Simulation summary

Formula & Symmetry & Case & Functional & Remark & Result \\
\hline
magnesium zinc selenide MgZn$_3$Se$_4$ & P$\bar{4}$3m & Ge$_\text{Se}$, chemically ordered alloy & r²SCAN with HSE06 band edges & the host's gap may be too narrow & ε(0/+) − E$_v$ 0.76 eV; E$_c$ − ε(0/+) 1.88 eV; ε(−/0) − E$_v$ 1.49 eV; E$_c$ − ε(−/0) 1.15 eV \\
SiCl$_4$/CoSi$_2$(111) (Si-terminated) with 3.4 EtCp/nm² preadsorbed & - & in-plane cell area 1.49 nm² & rev-vdW-DF2 & the layer has a lower arrangement that the search missed & net atoms-in-molecules (AIM) charge of the adsorbate 0.00 e; ΔΦ (after minus before adsorption) 0.03 eV; highest-frequency harmonic mode of the adsorbate 588 cm⁻¹ \\
tetragonal (P42/nmc) Hf0.5Zr0.5O2 with La on 3.12% of the cation sites and H on 1.56% of the anion sites & - & stress-free, one quasi-random Zr16Hf15LaO63H cell & hybrid DFT (HSE06) & not checked against measurements & shortest axis of the pseudocubic unit cell 5.087 Å; intermediate pseudocubic lattice parameter 5.093 Å; max(a$_{pc}$, b$_{pc}$, c$_{pc}$) 5.212 Å \\
zinc oxide ZnO & - & Al$_\text{Zn}$-Ag$_\text{Zn}$ pair, charge +1, C1 symmetry, local vibrational mode: the highest of 8, mainly a stretch of O-Al & RPBE at r²SCAN's lattice & its lab check passed, but had no case like this & harmonic wavenumber ν̃ 747 cm⁻¹ \\
the reaction CH3CH2CH3* → CH3CH2CH2* + H* on Al/Cu-terminated θ-CuAl2(101) & - & - & optB88-vdW//rev-vdW-DF2 & the same calculation in rev-vdW-DF2 missed its lab check & forward activation barrier from the adsorbed reactant 1.65 eV; transition-state energy relative to the gas-phase reactant 1.31 eV \\
iridium silicide IrSi & Pnma & S$_\text{i}$, p(S$_2$) = 1 bar, compound formation neglected & r²SCAN+rVV10 on rescaled r²SCAN geometries & not checked against measurements & log₁₀ solubility of S (S/host atomic ratio) at 100 °C -35.7; log₁₀ solubility of S (S/host atomic ratio) at 400 °C -22.3; log₁₀ solubility of S (S/host atomic ratio) at 800 °C -16.0 \\
Si$_{30}$B$_8$O$_{72}$ model of borosilicate glass with four B for every 15 Si & - & one triplet O2 molecule, most stable site in a single supercell, center 3.38 Å from the nearest unperturbed host atom, shortest guest–host distance d(O–O) = 3.15 Å & r²SCAN+rVV10 & not checked against measurements; the glass is a bond-switching model; the search can miss sites where the gas takes an electron or reacts & dissolution energy (referenced to the free gas, negative if favorable) -0.30 eV; zero-point energy correction to the solution energy 0.01 eV \\
the gas-phase protolysis MoCl3F3 + HCl → MoCl4F2 + HF & - & - & PBE0-D3(BJ)//ωB97X-D3(BJ) & the same calculation in ωB97M-V missed its lab check on transition metals' reaction enthalpies & enthalpy change of the reaction at 298 K 12.5 kJ mol⁻¹ \\